DFT results

crystal & functional & P-Si bond length to the leaving ligand in the reactant [Å] & total Wiberg-Mayer bond index to the leaving ligand & relaxed force constant of the breaking bond [N/m] & sum of Bader atomic charges over the leaving ligand in the reactant [e] & electronic dissociation energy with fragments kept at their geometries in the reactant [kJ/mol] \\
\hline
the gas-phase reaction P(SiH3)Cl2 → PCl2 + SiH3 & PBE0-D3(BJ) & 2.280 & 0.95 & 175 & 0.60 & 255 \\